DFT results

Q: What does DFT (r2SCAN) give for the neutral Ge_Ir defect in IrGeP in #31 (periodic cell with 24 atoms)?
A: The average outward relaxation of the first-neighbor shell around the defect is 0.085 angstrom and the largest displacement magnitude among host-lattice atoms is 0.187 angstrom.

Q: What does DFT-PBEsol give for CaRu₂O₆ in #162?
A: The average volume per atom is 12.4 Å^3/atom.

Task: estimate the DFT (LDA) result for the (100) facet of Mn₂ZrGe₂ in #139 (5.6 Å thick film).
Answer: net magnetic moment μ 1.39 μ_B/atom

Q: What does DFT (r2SCAN) give for the (110) facet of NiCuTe in #216 (4.1 Å thick film) (remark: doubtful: it includes the strain energy of another functional's geometry)?
A: The E_surf is 0.82 J/m2.

Q: What does hybrid DFT (HSE06) give for the neutral Sb_Ca defect (9-fold site) in Ca₃Cu₂Mn₂Sb₄ in #164 (periodic cell with 33 atoms)?
A: The average DOS within approximately ±0.4 eV of the Fermi level is 0.149 states/eV per atom, the spin polarization near EF is 15.36 %, the total spin moment per cell is 0.960 Bohr magnetons and the highest spin magnetic moment among all atomic sites is 4.399 Bohr magnetons.

Q: What does DFT (r2SCAN) give for the (101) facet of HfVAu₄ in #123 (6.4 Å thick film)?
A: The average DOS within approximately ±0.2 eV of the Fermi level is 0.608 states/eV per atom and the highest spin magnetic moment among all atomic sites is 0.000 Bohr magnetons.

Task: estimate the hybrid DFT (HSE06) result for a thin (101̄0)-oriented layer of Mg₅Bi (~8 Å thick ({11-20} of the parent hexagonal lattice), outermost Mg replaced by In).
Answer: calculated band gap Eg 0.00 eV

Task: estimate the DFT (r2SCAN) result for the Ir_Pt defect (next to 6 Al, 2 Ni and 4 Pt) in Pt₃NiAl₂ in #12 (on 1 of 18 sublattice sites).
Answer: lattice parameter along the a axis 3.905 angstrom, b-axis lattice constant 11.85 angstrom, unit-cell parameter c 3.554 angstrom, average nearest-neighbor distance at the 12-coordinate dopant site 2.684 angstrom and lattice volume change on a per-atom basis -0.252 %

Q: What does DFT-PBEsol give for the Ag_Mn defect (next to 4 Al and 4 Mn) in Mn₂CoAl in #216 (12.5% Ag substitution) (remark: doubtful: the moment doesn't fit the electron count, so bands are partly filled on this k-mesh)?
A: The total spin moment per cell is 11.2 Bohr magnetons and the highest spin magnetic moment among all atomic sites is 2.620 Bohr magnetons.

Q: What does DFT-PBEsol give for the (110) facet of Sr₂Ca₂Mg in #139 (14.7 Å thick film)?
A: The vacuum work function is 2.76 eV.

Q: What does r²SCAN+rVV10 give for the Al_Sn defect (site 2 of 4) in a sheet of HfSn₄SSe₉ (25% Al substitution)?
A: The vacuum work function is 6.34 eV.

Task: estimate the DFT-PBEsol result for TaNb6C2N5 in P-6m2.
Answer: B0 324 GPa

Q: What does rVV10 give for a sheet of Th2S2SeH2 in R-3m (3 layers)?
A: The electron band mass is 0.68 m_e.

Q: What does r²SCAN+D3(BJ) give for W2S3Te in P2/m?
A: The electron band mass is 0.55 m_e.

Task: estimate the MACE-MPA-0 (machine-learned potential) result for the Ge_Al defect in Hf₃AlN₂ in #194 (on 1 of 8 sublattice sites).
Answer: energy of substitution -0.04 eV

Q: What does DFT (r2SCAN) give for the neutral Hᵢ defect in ordered Hg₀.₂Zn₀.₈S in #82 (30-atom cell, μi = μi(pure element))?
A: The E_form is 1.89 eV.

Task: estimate the BEEF-vdW result for a vanadium dopant on a gold site in purple plague (AuAl₂) in #225 (on 1 of 8 sublattice sites).
Answer: average DOS within approximately ±0.4 eV of the Fermi level 0.396 states/eV per atom

Task: estimate the DFT-PBEsol result for a neutral Ti vacancy (site 2 of 2) in Ti4Nb3N7 in C2/m (42-atom cell, from the pure elements).
Answer: E_form 3.01 eV

Task: estimate the r²SCAN+D3(BJ) result for the (101) facet of Rh₅Zn₄Si in #123 (5.8 Å thick film).
Answer: calculated band gap Eg 0.00 eV

Q: What does r²SCAN+rVV10 give for the (001) facet of Y₂NiF₈ in #12 (8.6 Å thick film)?
A: The net magnetic moment μ is 0.18 μ_B/atom.

Q: What does hybrid DFT (HSE06) give for the (001) facet of orthorhombic perovskite BaHfS₃ (3.5 Å thick film)?
A: The calculated band gap Eg is 1.59 eV.

Q: What does HSE12 give for the (112̄0) facet of HgSnS in #156 (7.9 Å thick film)?
A: The calculated band gap Eg is 1.72 eV.

Task: estimate the MGGAC result for the neutral V_Te defect (4-fold site) in Sc₄AsTe₄ in #12 (periodic cell with 27 atoms).
Answer: average DOS within approximately ±0.4 eV of the Fermi level 0.452 states/eV per atom

Task: estimate the DFT (r2SCAN) result for the Se_Cl defect (next to 2 Mn) in Fr₂MnCl₄ in #139 (on 1 of 16 sublattice sites).
Answer: calculated maximum gap around the Fermi energy 2.583 eV and calculated occupied-unoccupied gap 0.000 eV

Task: estimate the hybrid DFT (HSE06) result for the Ga_Al defect (next to 12 Ti) in Ti₈Al₃ in #12 (on 1 of 9 sublattice sites).
Answer: energy of substitution -0.27 eV

Q: What does MS0 give for a 2D form of TeAsCl in #156 (2L) (remark: doubtful)?
A: The E_vac − E_VBM is 3.97 eV.

Task: estimate the PET-OMat-S (machine-learned potential) result for ordered TaSi₀.₅Ge₁.₅ in #38.
Answer: formation energy -0.21 eV atom⁻¹

Task: estimate the DFT (r2SCAN) result for a neutral Hf vacancy in Hf2Zr2CN3 in R-3m (32-atom cell).
Answer: average DOS within approximately ±0.4 eV of the Fermi level 0.224 states/eV per atom

Task: estimate the DFT-PBEsol result for the neutral V_B defect in CaCuBN in #129 (periodic cell with 32 atoms).
Answer: average DOS within approximately ±0.4 eV of the Fermi level 0.264 states/eV per atom

Task: estimate the DFT (LDA) result for Co6Ga5Al in Cmmm.
Answer: average DOS within approximately ±0.4 eV of the Fermi level 0.607 states/eV per atom

Task: estimate the hybrid DFT (HSE06) result for Sc₅Pd₄Au in #123.
Answer: calculated band gap Eg 0.00 eV

Task: estimate the r²SCAN+SOC result for the (112̄0) facet of RbKCd₂As₂ in #164 (4.5 Å thick film) (remark: doubtful: it includes the strain energy of another functional's geometry).
Answer: E_surf 0.40 J/m2